Simulation summary

At the DFT (r2SCAN) level, rock-salt YS (Fm-3m) shows a formation energy of -2.27 eV per atom.
According to DFT (r2SCAN), strontium azide (Fddd) has a formation energy of -0.24 eV per atom. Experiment gives Sr(N3)2 (Fddd) a formation enthalpy of 8.8 kJ/mol (298 K).
According to DFT (r2SCAN), Nb2MnFe3 (P63/mmc) has a formation energy of -0.03 eV per atom.
According to DFT (r2SCAN), Sc₂Ni₃ (Cmce) has a formation energy of -0.43 eV per atom.
At the vdW-DF-cx level, Cu₂MgIn₂S₅ (Cm) shows a formation energy of -0.68 eV per atom.
According to DFT (r2SCAN), CaScAlSiO₆ (P2₁/c) has a formation energy of -3.45 eV per atom.
According to DFT (r2SCAN), SrSn3S4 (R-3m) has a formation energy of -0.88 eV per atom.
According to hybrid DFT (HSE06), Sn₂MoO₆ (Cmmm) has a formation energy of -1.72 eV per atom.
According to HSEsol, thortveitite-type indium germanate has a formation energy of -1.77 eV per atom.
According to DFT (r2SCAN), Y₄NiMnCr₂O₁₂ (P1̄) has a formation energy of -3.03 eV per atom.
At the r2SCAN+rVV10 level, MgScAlO₄ (P2₁/m) shows a formation energy of -3.45 eV per atom.
At the DFT (PBEsol) level, Nb₄O₅ (P4₂/nmc) shows a formation energy of -2.26 eV per atom.